Simulation summary

According to LDA, a thin (001)-oriented layer of Nb (~14 Å thick, outermost Nb replaced by Ti) has a calculated bandgap energy of 0.00 eV.

According to WC, a thin (311)-oriented layer of Al₂Pt (~7 Å thick, outermost Al replaced by Ni) has a calculated bandgap energy of 0.00 eV.

At the LDA level, the (010) surface of InCdBr3 (Pnma) (8.1 Å film) shows a calculated bandgap energy of 2.83 eV.

At the PBEsol+DMFT level, MoV₂O₆ (P4₂/mnm, no. 136) shows a calculated bandgap energy of 0.00 eV.

According to HISS, Gd2SCl4 (C2/c) has a calculated bandgap energy of 4.99 eV.

At the HSE level, the (010) face of Sc₃As₂ (Pnma, no. 62) (5.8 Å thick film) shows a calculated bandgap energy of 0.00 eV.

At the HISS level, the (100) face of ZnLiNaO₂ (C2/m, no. 12) (21.1 Å thick film) shows a calculated bandgap energy of 4.18 eV.

At the r²SCAN level, Al₅Zn (P2/m, no. 10) shows a calculated bandgap energy of 0.00 eV.

According to HSE, Al₃PtTi₂ (P6₃/mmc, no. 194) has a calculated bandgap energy of 0.00 eV.

According to SOGGA, ScTi3Co4Ni4 (Cm) has a calculated bandgap energy of 0.00 eV.

At the HSE level, Mg₃S₂Se (Cm, no. 8) shows a calculated bandgap energy of 4.00 eV.

According to HISS, the (110) face of Zn₄La (Cmcm, no. 63) (15.9 Å thick film) has a calculated bandgap energy of 0.00 eV.

According to PBEsol+SOC, Ga₅Co₄Rh (P4/mmm, no. 123) has a calculated bandgap energy of 0.00 eV.

According to WC, the (010) face of TlAg₂AsS₄ (I222, no. 23) (10.2 Å thick film) has a calculated bandgap energy of 1.03 eV.

At the HSE level, AlSb (P63/mmc) shows a calculated bandgap energy of 0.00 eV. Experiment gives AlSb (sphalerite, F-43m) a band gap of 1.6 eV (298 K).

According to evGW0@r2SCAN, Cu₂Na₂RbCsP₂ (Pm, no. 6) has a calculated bandgap energy of 1.28 eV.

At the HSE level, the (010) face of PdTa₂ (Fmmm, no. 69) (12.8 Å thick film) shows a calculated bandgap energy of 0.00 eV.

At the HSE level, a thin (001)-oriented layer of NbZr₄C₄ (≈9-Å-thick layer, indices in the ordered crystal's lattice basis) shows a calculated bandgap energy of 0.00 eV.

According to r2SCAN+rVV10, a 2D slab of MgCaP₂Se₆ (R3, no. 146) (1 ML) has a calculated bandgap energy of 2.50 eV.

At the HSE12s level, the (100) face of PdMgSrGe₂ (I4̄m2, no. 119) (6.4 Å thick film) shows a calculated bandgap energy of 0.00 eV.

At the GGA-PBEsol level, SnAlMn₄C₂ (P6̄m2, no. 187) (remark: not the ground state) shows a calculated bandgap energy of 0.00 eV.

At the HISS level, the (100) face of Cd₃Mg₂Se₂Te₃ (Imm2, no. 44) (8.9 Å thick film) (remark: doubtful: the cells may differ in a second way, such as a distortion that only some of them made, so their differences needn't come from the stated change) shows a calculated bandgap energy of 2.66 eV.

According to GGA-PBEsol, a thin (110)-oriented layer of Rh₄Cr (slab thickness ca. 13 Å, Miller indices {210} in the underlying cubic lattice, Co substitution at the outermost Rh positions) has a calculated bandgap energy of 0.00 eV.

According to HSE, a 2D slab of AlCoCl₆ (C2, no. 5) (2-layer) has a calculated bandgap energy of 3.58 eV.

At the HSE level, the (101) surface of Zr3RuFe2 (P4/mmm) (12.0 Å film) shows a calculated bandgap energy of 0.00 eV.

According to HSE, the (001) face of In₂RhMg (Cmcm, no. 63) (16.8 Å thick film) has a calculated bandgap energy of 0.00 eV.

At the HSE06+D3 level, PdPS (Pbcn) shows a calculated bandgap energy of 1.99 eV. As measured, it has a band gap of 1.4 eV (single crystal, 300 to 450 K, thermal gap, twice the activation energy, resistivity vs temperature).

According to HSE, Ti2TaMo3 (P4mm) has a calculated bandgap energy of 0.00 eV.

According to HSE, the (100) face of AuWTa (P4/nmm, no. 129) (4.9 Å thick film) has a calculated bandgap energy of 0.00 eV.

According to GGA-PBEsol, A15 SnMo₃ has a calculated bandgap energy of 0.00 eV.

According to HSE, a (110) film of Ru2Co2NiSi10 (about 9 Å thick (on the ordered crystal's own axes)) has a calculated bandgap energy of 0.00 eV.

According to HSE, Hg₃CdSTe₃ (Amm2, no. 38) has a calculated bandgap energy of 0.19 eV.